Task: estimate the rev-vdW-DF2//r²SCAN+rVV10 result for a rearranged form of bare monoclinic ZrO2(001), after adsorbing 2.8 HBr per nm² (1.07 nm² cell) (remark: a rebuilt layer, which a real surface needn't reach).
Answer: vacuum level offset between the modified and unmodified surfaces (modified minus unmodified), referenced to the bulk-like region of the slab 0.06 eV

Q: What does HSE06 ΔSCF on r²SCAN+rVV10 geometries give for an N atom (in C12H33N4Ti; bonded to 2 C and Ti; N-C 1.45 to 1.46 Å, N-Ti 1.98 Å) of reacted Ti(NEtMe)4 (turned into C12H33N4Ti (with H from the slab, on O)) on α-cristobalite SiO2 (101) with silanol number αOH = 4.9 nm⁻² (single silanols) (0.61 nm⁻² coverage) (remark: not checked against measurements; other products may be lower)?
A: The core-level N 1s binding-energy shift (relative to N bonded to 2 C and Ti in gaseous Ti(NEtMe)4) is 0.00 eV.

Task: estimate the HSE06 on r²SCAN geometries result for a Ga atom (bonded to 4 O; 3.30 Å from the defect) at an O vacancy (charge 0; the missing O was bonded to 1 In and 2 Ga; nearest metals Ga at 1.3 Å, Ga at 1.8 Å, In at 2.4 Å, Ga at 3.3 Å and Ga at 3.6 Å) in amorphous ternary oxide containing indium and gallium in a mole ratio of 1 to 5 (remark: such values missed their lab check; a learned potential made the glass).
Answer: ⁷¹Ga quadrupolar coupling constant C_Q -20.4 MHz

Task: estimate the TASK on r²SCAN geometries result for GaAs (F-43m) with P on 1.56% of the As sites (3.4×10²⁰ cm⁻³) (periodic array of neutral dopants, at the undoped r2SCAN lattice, no spin-orbit coupling) (remark: not checked against measurements).
Answer: computed undoped host band gap 1.543 eV and computed Eg between filled and empty bands (doped supercell, sampled k-points) 1.548 eV